First-principles data

compound; system; functional; remark; result
polar Pca2_1 Hf0.5Zr0.5O2(001) slab between two RuAl(110) electrodes held at the same potential; 8-cation-plane ordered film, CsCl-type RuAl strained to the film lattice, abrupt single-domain model, cubic fluorite as the zero of polarization, 1/2 N added for every outermost cation at the top interface, P directed away from it; LDA on r2SCAN+rVV10 geometries; not checked against measurements; Φ_n(top interface) − Φ_n(stoichiometric top interface) 0.13 eV
solid C8H20Sb2 (SMILES C[CH2][Sb]([CH2]C)[Sb]([CH2]C)[CH2]C); molecular solid crystallizing in P21/c, primitive cell containing 4 formula units; r2SCAN-D4//rev-vdW-DF2; "the same calculation in rev-vdW-DF2 missed its lab check on differences between like compounds; the crystal's bond lengths may be wrong, to judge by measurements; the crystal's structure is less sure, from a coarse mesh"; "E_sub (no ZPE or thermal corrections) 101.3 kJ/mol; ΔH_subl at T = 298 K 99.1 kJ/mol; DFT-D4 dispersion term in the electronic sublimation energy 57.8 kJ/mol"